First-principles data

rhombohedral ZnCu2Si (R-3m, #166)
functional: DFT (r2SCAN)
Im ε_inter at ħω = 0.5 eV: 81
Im ε_inter at ħω = 0.75 eV: 76
Im ε_inter at ħω = 1 eV: 57
Im ε_inter at ħω = 1.25 eV: 35
Im ε_inter at ħω = 1.5 eV: 44
Im ε_inter at ħω = 2 eV: 27

AgBiSe2 (Fdd2)
functional: r2SCAN+rVV10 shifted to the HSE06 gap
calculated onset–gap separation (E_onset − E_gap): 0.14 eV
direct optical absorption onset E_onset at 10 μm⁻¹: 1.01 eV
optical absorption coefficient for vertical transitions at a wavelength of 589 nm: 37 per μm
maximum theoretical PV efficiency for a 0.5-micrometer-thick absorber (direct absorption only): 22.4 %

MgIr4Ga3 (R-3m)
functional: DFT (r2SCAN)
shortest Ir–Ga distance: 2.55 Å
shortest Mg–Ir distance: 2.65 Å

CsUO3 (Pm-3m)
functional: hybrid DFT (HSE06)
magnitude of the largest U magnetic moment within atomic spheres: 0.93 μB

C12H14N2O10U (P-1)
functional: r2SCAN+rVV10
hole effective mass at 7° from the normal to the ac plane: 6.2 m0
hole effective mass mh* at 7° from [001]: 23 m0

orthorhombic Au5Cr (Cmmm, #65)
functional: DFT (r2SCAN)
remark: metallic, and in good metals electrons carry most of the heat
B/G ratio: 4.81
P-wave velocity VP: 3.32 km s⁻¹
shear sound velocity: 1.34 km s⁻¹
mean sound speed: 1.52 km s⁻¹
characteristic Debye temperature Θ: 175 K
κ_min: 0.50 W m⁻¹ K⁻¹

hexagonal AlGaMn4C2 (P-6m2, #187)
functional: DFT (r2SCAN)
PDOS(EF) of manganese 3d orbitals per eV per atom of Mn: 0.60
PDOS(EF) of gallium 4s orbitals per eV per atom of Ga: 0.007
PDOS(EF) of gallium 4p orbitals per eV per atom of Ga: 0.10
PDOS(EF) of aluminum 3p orbitals per eV per atom of Al: 0.11
PDOS(EF) of carbon 2p orbitals per eV per atom of C: 0.036

tetragonal BiSn4Pd3Sr2 (P-4m2, #115)
functional: DFT (r2SCAN)
shortest Pd–Sn distance: 2.61 Å
shortest Sn–Bi distance: 2.95 Å
shortest Sr–Sn distance: 3.52 Å

HfF4 (I41/amd)
functional: DFT (r2SCAN)
E_form: -4.0 eV per atom
experimental value: HfF4 (monoclinic, C2/c): formation enthalpy -461.4 kcal/mol (298 K)

trigonal CeB12H12 (P31c, #159)
functional: DFT (r2SCAN)
magnetisation μ0M: 0.096 T

tetragonal RhCoFe (I4mm, #107)
functional: DFT (r2SCAN)
Fe magnetic moment: 3.17 μB
Co magnetic moment: 2.09 μB
Rh magnetic moment: 0.96 μB

monoclinic PuRb2O2Cl4 (C2/m, #12)
functional: r2SCAN+U
number of 2p electrons per oxygen atom in filled states: 4.1
mean energy of the filled oxygen 2p states measured from the valence band edge: -3.33 eV
number of 3p electrons per chlorine atom in filled states: 5.5
mean energy of the filled chlorine 3p states measured from the valence band edge: -1.06 eV